Pb3CdTe4 in Pmmm, #47, +2% biaxial strain in the (001) plane, other dimensions held by PET-OMAD-S (machine-learned potential) → total energy per atom referenced to zero strain 7.181 meV/atom, ⟨σ∥⟩ (tension positive) 1.714 GPa
GeSe2 in I-42d, #122, +1.5% biaxial strain in the (110) plane by r²SCAN → total energy per atom referenced to zero strain 1.485 meV/atom, ⟨σ∥⟩ (tension positive) 0.562 GPa
Cd2Zn3SSe4 in R3m, -4.5% biaxial strain in the (11-20) plane by r2SCAN+rVV10 → total energy per atom referenced to zero strain 31.20 meV/atom, ⟨σ∥⟩ (tension positive) -4.471 GPa
HgMgSe2 in Pmc21, #26, +1.2% biaxial strain in the (001) plane by vdW-DF3-opt1 → total energy per atom referenced to zero strain 1.828 meV/atom, ⟨σ∥⟩ (tension positive) 0.899 GPa
Si7C in Amm2, #38, +3.38% shear strain between [100] and [001] by Tersoff (force field) → total energy per atom referenced to zero strain 4.613 meV/atom, shear stress τ 2.575 GPa
Sr2SeH2 in I4/mmm, +2.25% shear strain between [110] and [001] by optB88-vdW → total energy per atom referenced to zero strain 0.554 meV/atom, shear stress τ 0.391 GPa
TlPF6 in R-3m, +1.6% biaxial strain in the (0001) plane, other dimensions held by r²SCAN → total energy per atom referenced to zero strain 1.115 meV/atom, ⟨σ∥⟩ (tension positive) 0.710 GPa
Mg2ZnO3 in I4/mmm, -1.6% uniaxial strain along [001] by PET-OMat-S+D3(BJ) (machine-learned potential) → total energy per atom referenced to zero strain 1.795 meV/atom, uniaxial stress (+ tensile, − compressive) -3.877 GPa
AgSc2AsSe2 in I-4m2, +1% uniaxial strain along [100] by vdW-DF3-opt2 → total energy per atom referenced to zero strain 0.197 meV/atom, uniaxial stress (+ tensile, − compressive) 0.231 GPa
CsRb2KS2 in P-4m2, #115, +3.6% uniaxial strain along [100] by PBEsol → total energy per atom referenced to zero strain 2.642 meV/atom, uniaxial stress (+ tensile, − compressive) 0.625 GPa
MgCu2GeTe4 in I-42m, +3% biaxial strain in the (001) plane by MACE-MPA-0 (machine-learned potential) → total energy per atom referenced to zero strain 7.836 meV/atom, ⟨σ∥⟩ (tension positive) 1.423 GPa
β-Si3N4, +2.25% shear strain between [0001] and [11-20] by PBEsol → total energy per atom referenced to zero strain 1.597 meV/atom, shear stress τ 2.172 GPa
AlBN2 in P3m1, -0.5% biaxial strain in the (0001) plane by LDA → total energy per atom referenced to zero strain 0.742 meV/atom, ⟨σ∥⟩ (tension positive) -3.014 GPa
GeZr2S3Se3 in P3m1, -0.75% biaxial strain in the (10-10) plane by LDA → total energy per atom referenced to zero strain 0.670 meV/atom, ⟨σ∥⟩ (tension positive) -0.706 GPa
CaAg2GeS4 in I222, +0.75% uniaxial strain along [100] by r2SCAN+D3(BJ) → total energy per atom referenced to zero strain 0.210 meV/atom, uniaxial stress (+ tensile, − compressive) 0.417 GPa
rutile SnO2 in P42/mnm, +1.5% biaxial strain in the (100) plane by PBEsol+D3(BJ)-ATM+SOC → total energy per atom referenced to zero strain 4.314 meV/atom, ⟨σ∥⟩ (tension positive) 3.822 GPa